compound, symmetry, system, functional, remark, result
amorphous InGaZnO4 (cooled at 3 K/ps), -, "O vacancy (charge +1; the missing O was bonded to 3 Ga; nearest metals Ga at 1.9 Å, Ga at 1.9 Å, Ga at 2.2 Å, Ga at 2.9 Å and Zn at 3.4 Å)", HSE06, not checked against measurements; a learned potential made the glass, Eq − ½(E_(q−1) + E_(q+1)) (> 0: charge state q never stable) 1.78 eV
reaction HNiPr2(g) + e⁻ → CH3CHNHCH(CH3)2⁺(g) + CH3(g) + 2e⁻, -, parent molecule: diisopropylamine, CCSD(T)//ωB97X-D3(BJ), -, thermochemical threshold at 0 K 8.55 eV
polar orthorhombic (Pca21) HfO2 with Sc on 3.12% of the cation sites and H on 1.56% of the anion sites, -, "stress-free, one quasi-random Hf31ScO63H cell", r2SCAN, -, "tr(ε^S)/3 (static, relative) 21.4; low-frequency dielectric constant along [100], the long axis, at constant strain 19.0; b-axis static k value at fixed strain 23.1; static dielectric constant along the polar c axis at fixed strain 22.1"
cubic Cu, "Fm-3m, cubic", "decohesion at a (111) layer of tungsten atoms substituting for copper, 4.52 W per nm² or 1 per 4 primitive cells of the plane, neutral cell, cut between atomic planes 2.06 Å apart", r2SCAN, -, largest magnetic moment on any atom after rigid separation by 0.25 Å 0.90 Bohr magnetons; largest magnetic moment on any atom after rigid separation by 0.45 Å 0.98 Bohr magnetons; largest magnetic moment on any atom after rigid separation by 0.49 Å 0.99 Bohr magnetons; largest magnetic moment on any atom after rigid separation by 0.65 Å 1.03 Bohr magnetons; largest magnetic moment on any atom after rigid separation by 0.9 Å 1.09 Bohr magnetons; largest magnetic moment on any atom after rigid separation by 1.4 Å 1.22 Bohr magnetons